First-principles data

1. Na2O (Fm-3m): r2SCAN meta-GGA (remark: without LO-TO splitting) highest optical phonon frequency at Γ 298 1/cm
2. TaO2F (P3121): r2SCAN meta-GGA (remark: without LO-TO splitting) highest optical phonon frequency at Γ 1022 1/cm